We ran DFT-r2SCAN on Sc7Sn3 (Immm) and found that its spin contribution to the total magnetic moment with SOC is 6.04 μB per formula unit.